## LiFeZrSnO6 (space group R3)
GW (G₀W₀@r2SCAN) results
remark: not the ground state
theoretical band gap: 3.5 eV

## scheelite SrWO4 (space group I41/a), uniaxial [110] strain of +1.6%, laterally clamped
DFT-HSE06 results
theoretical smallest direct gap: 6.048 eV

## Ba2AlTaO6 (space group Fm-3m)
DFT-r2SCAN results
mean electron mass: 0.92 m_e

## MnCu2Ga (space group Fm-3m)
r2SCAN+SOC results
net moment: 1.0 μB/atom

## CaIrNiSi2 (space group I-4m2)
DFT-HSE06 results
energy of formation: -0.8 eV/atom

## Ti2O (space group P42/mnm)
optB88-vdW+U results
density of states within about 0.2 eV of the Fermi level: 0.639 states/eV per atom

## SrPdAu4 (space group P-6m2)
DFT-r2SCAN results
volume: 21 Å³/atom

## GaAlAsSb (space group Pmm2), ε_biax = -2.4% in the (001) plane, all other strains zero
DFT-PBEsol results
theoretical smallest direct gap: 0.375 eV

## Zn4SSe2Te (space group R3m)
PET-OMAD-S (machine-learned potential) results
volume: 19 Å³/atom

## Sn2Pb2S2TeSe (space group Pm), +2.4% uniaxial strain parallel to [100]
rVV10 results
volume: 30 Å³/atom

## TaCo3Zn2 (space group P4/mmm)
DFT-HSE06 results
remark: doubtful: the cell isn't fully relaxed
energy of formation: -0.2 eV/atom

## Ga2Se3 (space group Cc), at the lattice parameters of Ga2S3
DFT-PBEsol results
theoretical smallest direct gap: 0.930 eV
experiment: unstrained Ga2Se3 (β, Cc): band gap = 1.98 eV (300 K, electrical)